We ran BSE on r²SCAN on Al(CO3)F (space group No. 174) and found that its linear dichroism of the C K edge is 27.00 Mb and its depth of the C K edge's first peak under the conduction band by the Bethe-Salpeter equation is 7.0 eV.
We ran BSE on r²SCAN on C2F6 (space group R-3) and found that its linear dichroism of the C K edge is 25.20 Mb and its depth of the C K edge's first peak under the conduction band by the Bethe-Salpeter equation is 6.8 eV.
When 3C-SiC (space group No. 216) is calculated with BSE on r²SCAN, the linear dichroism of the C K edge is 0.00 Mb and the depth of the C K edge's first peak under the conduction band by the Bethe-Salpeter equation is -3.0 eV.
When C2F4 (space group No. 14) is calculated with BSE on r²SCAN, the linear dichroism of the C K edge is 14.60 Mb and the depth of the C K edge's first peak under the conduction band by the Bethe-Salpeter equation is 7.0 eV.